Simulation summary

With r²SCAN, we obtain for the (113) surface of Mg5SiSb [P4/mmm] a work function of 3.55 eV.